Simulation summary

Within r2SCAN, Pd$_2$PtBi (#123) is found to have a platinum electric field gradient (V$_{zz}$) of -17.7 ×10²¹ V/m² and an asymmetry parameter of the electric field gradient at Pt of 0.00.
La4SbAs2 (Cmcm) was studied in r²SCAN+rVV10, where its ρλ product along the least favorable axis equals 82.7 ×10⁻¹⁶ Ω m².
Within r²SCAN + SOC, LaAuSb (#194) (remark: The undoped crystal's own electrons and holes change the coefficient by 10 μV/K or more up to 10²⁰ per cm³ at 300 K, up to 10²⁰ at 600 K and up to 10²⁰ at 900 K, and the second set's often at heavier doping and lower temperature too. Those values, of which some even have their sign reversed, hang on the overlap, and on giving electrons and holes the same relaxation time. r2SCAN can close a real gap) is found to have a S$_{undoped}$(300 K) with DOS scattering of -9 μV K⁻¹ and a S$_{undoped}$(600 K) with DOS scattering of 9 μV K⁻¹.
Sc2Cr4Ge5 (Ibam) was studied in r2SCAN, where its convex hull distance ΔE$_{hull}$ equals 8 meV atom⁻¹.
La$_2$IrPt$_4$Ga$_3$ (#115) was studied in r2SCAN, where its size of the Ir NMR quadrupolar coupling C$_Q$ equals 111 MHz and its position of the highest-frequency peak in the iridium NQR spectrum equals 55.6 MHz.
Pd$_3$Tl$_2$S$_2$ (#166) was studied in r2SCAN, where its bandwidth of hyperbolic dispersion equals 0.00 eV.
Within r2SCAN, SrPtZn$_2$ (#63) is found to have a platinum electric field gradient (V$_{zz}$) of 14.8 ×10²¹ V/m² and an asymmetry parameter of the electric field gradient at Pt of 0.43.
Within HSE06 on a learned potential's paths, Ge vacancy (V$_{Ge}$) diffusion in trigonal GeSb$_2$Te$_4$ (ion charge: 2, path: the easiest) is found to have an activation barrier for hopping of 1.57 eV.
Co$_2$NiRh (#119) was studied in r²SCAN + SOC, where its orbital magnetic moment of rhodium with spins along c equals 0.061 Bohr magnetons and its m$_L$(Rh) with spins along the a direction equals 0.065 Bohr magnetons.
BaS3 (P21212) was studied in r²SCAN + SOC (remark: The undoped crystal's own electrons and holes change the coefficient by 10 μV/K or more up to 10¹⁸ per cm³ at 900 K, and the second set's often at heavier doping and lower temperature too. Those values hang on the gap, and on giving electrons and holes the same relaxation time. r2SCAN usually makes a gap too narrow. HSE06 gives these bands a gap of 1.98 eV), where its relaxation-time-normalized electrical conductivity of the undoped crystal at 600 K equals 5.1e-05 ×10¹⁸ per Ω m s.
Within r2SCAN, BaSr$_2$Zn$_2$ (#15) is found to have a ρλ product along the least favorable axis of 58.7 ×10⁻¹⁶ Ω m² and a spin polarization of the current of -19 %.
Ba2La(CO3)3F (P21/m) (at 300 K) was studied in r2SCAN, where its 4ph percentage of the scattering rate of heat-carrying modes equals 6 and its percentage of κ$_{lat}$ carried by phonon coherences equals 20.
Within r2SCAN, the 197Au Mössbauer spectrum of Y$_6$AuZn$_5$ (#65) is found to have a quadrupolar splitting for Au of 0.35 mm/s, a gold electric field gradient (V$_{zz}$) of 3.22 ×10²¹ V/m² and an asymmetry parameter of the electric field gradient at Au of 0.37.
BiGeTeO$_6$ (#163) was studied in r2SCAN, where its E$_{form}$ equals -1.27 eV per atom.
Within r²SCAN + SOC, La2CoCuAu (Cmcm) is found to have an anisotropy constant K of 0.15 MJ/m³.
Within r2SCAN, LaNiAuGe2 (I-4m2) is found to have an asymmetry parameter of the electric field gradient at Au of 0.00, a size of the Au NMR quadrupolar coupling C$_Q$ of 15.9 MHz and a position of the highest-frequency peak in the gold NQR spectrum of 7.94 MHz.
Within r²SCAN+U, ErCrO$_4$ (#98) is found to have an Er root mean square displacement (1D RMSD) at 0 K of 0.030 angstrom, a Cr root mean square displacement (1D RMSD) at 0 K of 0.036 angstrom and an O root mean square displacement (1D RMSD) at 0 K of 0.060 angstrom.
amorphous As13Se72Te15 was studied in r2SCAN, where its static relative permittivity equals 11.520.
Pd(SO$_4$)$_2$ (#12) (temperature: 300 K) was studied in r²SCAN+rVV10, where its κ$_{lat}$ equals 6.3 W/(m K), its isotopically pure lattice thermal conductivity equals 6.3 W/(m K), its κ$_{lat}$ (grain size 100 nm) equals 5.0 W/(m K), its thermal diffusivity α (lattice only) equals 3.1 mm²/s and its anharmonic linewidth/frequency (heat-capacity-weighted, %) equals 1.3.
HgIn2PaBr6 (C2) was studied in r²SCAN+rVV10 shifted to the HSE06 gap, where its n(0) equals 3.97 and its real part of the complex refractive index at 589 nm equals 1.72.
Fe$_6$GeSi (#123) was studied in r²SCAN + SOC, where its anisotropy constant K equals 1.24 MJ/m³, its anisotropy energy E$_{ani}$ equals 0.12 meV per magnetic atom, its μ₀H_a equals 1.7 T, its magnetic hardness parameter κ equals 0.69 and its theoretical maximum energy product equals 641 kJ/m³.
A W-on-Sb substitution (W$_{Sb}$) in double perovskite Ba$_2$ScSbO$_6$ (in the growth limit that most favours this defect) was studied in r²SCAN with HSE06 band edges, where its formation energy at the VBM for charge state +1 equals -3.02 eV, its formation energy at the VBM for charge state 0 equals 0.92 eV, its formation energy at the VBM for charge state -1 equals 5.26 eV and its formation energy at the VBM for charge state -2 equals 9.97 eV.
Y4Pt2Ag (R-3m) was studied in r2SCAN, where its platinum electric field gradient (V$_{zz}$) equals 1.15 ×10²¹ V/m² and its asymmetry parameter of the electric field gradient at Pt equals 0.00.
Negative charge carriers (e⁻) in Ba$_3$(BO$_3$)As (#194) was studied in r²SCAN + SOC, where its thermoelectric power (TEP) at 300 K with doping of 1e+21 per cubic centimetre equals -76 μV K⁻¹.
Within r²SCAN+rVV10, AlCl3 (C2/m) is found to have an Al root mean square displacement (1D RMSD) at 298 K of 0.109 angstrom and a Cl root mean square displacement (1D RMSD) at 298 K of 0.118 angstrom.
R-3m Sb(0001) on I-42d SiO2(101) was studied in r²SCAN+rVV10 with HSE06 band edges (remark: this method failed a lab check: a barrier's change between two metals on one substrate), where its barrier height Φ$_{Bn}$ equals 2.01 eV and its barrier height Φ$_{Bp}$ equals 5.82 eV.
Ti3P2S8 (P-3m1) was studied in HSE06, where its highest Ti on-site moment magnitude within atom-centered spheres equals 0.80 Bohr magnetons.
the cubic LaMg$_3$(110)/rhombohedral BiAlO$_3$(11$\bar{2}$0) contact was studied in r²SCAN+rVV10 with HSE06 band edges (remark: this method failed a lab check: a barrier's change between two metals on one substrate), where its barrier height Φ$_{Bn}$ equals 0.25 eV and its barrier height Φ$_{Bp}$ equals 3.30 eV.
A Co-on-Zn substitution (Co$_{Zn}$) in Zn$_2$MoO$_4$(TeO$_3$) (#4) (2a site at (0.02, 0, 0.26)) was studied in r²SCAN with HSE06 band edges, where its transition level ε(2+/+) measured from the VBM equals 0.71 eV.
F-43m BP(110) on Cmc21 Bi2SiO5(110) was studied in r²SCAN+rVV10 with HSE06 band edges (remark: this method missed its lab check), where its conduction band offset of BP with respect to Bi$_2$SiO$_5$ equals -0.36 eV.
Within r²SCAN with HSE06's shift, amorphous Ga–In–Te (17 at.% Ga, 6 at.% In and 77 at.% Te) is found to have a calculated Tauc band gap of 0.816 eV.
Within r²SCAN + SOC, Mn$_5$Co$_4$Ru (#123) is found to have an orbital magnetic moment of ruthenium with spins along c of 0.069 Bohr magnetons and a m$_L$(Ru) with spins along the a direction of 0.070 Bohr magnetons.